crystal & system & theory & remark & result \\
\hline
scission of the Si-N bond of Si(NHSiH$_3$)(NH$_2$)$_2$-NHSiH$_3$ (a Si3N4 model cluster) by H$_2$PO$_4$⁻ in aqueous solution & 3 additional explicit water molecules, 1 M etchant, associative mechanism & ωB97M-V/SMD//B3LYP-D4 & this method missed its lab check; the change with temperature is unreliable; ωB97M-V's Si-N barriers are far below those from measured etch rates & effective activation Gibbs energy at 80 °C (maximum rise above the lowest preceding minimum, reactants included) 44.0 kJ mol⁻¹; decadic logarithm of the Eyring–Polanyi rate per bond in s⁻¹ at 80 °C with etchant at 1 mol dm⁻³ 6.4; effective activation Gibbs energy at 160 °C (maximum rise above the lowest preceding minimum, reactants included) 60.9 kJ mol⁻¹; decadic logarithm of the Eyring–Polanyi rate per bond in s⁻¹ at 160 °C with etchant at 1 mol dm⁻³ 5.6 \\
the aqueous cleavage of the Si-O bond of Si(CH3)2(OH)-OSiH3 (a cluster model of a low-k organosilicate) by HF2⁻ with NH4⁺ & 3 further explicit waters, etchant at 1 mol/L, its parts already together, associative path & ωB97M-V/SMD//B3LYP-D4 & this method missed its lab check; the change with temperature is unreliable & effective activation Gibbs energy at 80 °C (maximum rise above the lowest preceding minimum, reactants included) 83.9 kJ mol⁻¹; log10 of the per-bond transition state theory rate in s⁻¹ at 80 °C with 1 M preformed etchant complex 0.5 \\
aqueous oxidation of the Si-P bond of SiH2(OH)-PH2 (a cluster model of phosphorus-doped silicon) by H2O2 with NH3 & stepwise oxidation by 1 molar preassociated etchant with 3 added explicit waters & ωB97M-V/SMD//B3LYP-D4 & this method missed its lab check; the change with temperature is unreliable & effective activation Gibbs energy at 80 °C (maximum rise above the lowest preceding minimum, reactants included) 65.4 kJ mol⁻¹; log10 of the per-bond transition state theory rate in s⁻¹ at 80 °C with 1 M preformed etchant complex 3.2 \\
the aqueous cleavage of the Si-O bond of Si(C(CH3)3)(CH3)2-OSiH3 (a cluster model of a silylated oxide or low-k film) by H3PO4 & 3 further explicit waters, etchant at 1 mol/L, direct path with no adduct & ωB97M-V/SMD//B3LYP-D4 & this method missed its lab check; the change with temperature is unreliable & effective activation Gibbs energy at 80 °C (maximum rise above the lowest preceding minimum, reactants included) 138.5 kJ mol⁻¹; decadic logarithm of the Eyring–Polanyi rate per bond in s⁻¹ at 80 °C with etchant at 1 mol dm⁻³ -7.6; effective activation Gibbs energy at 160 °C (maximum rise above the lowest preceding minimum, reactants included) 153.8 kJ mol⁻¹; decadic logarithm of the Eyring–Polanyi rate per bond in s⁻¹ at 160 °C with etchant at 1 mol dm⁻³ -5.6 \\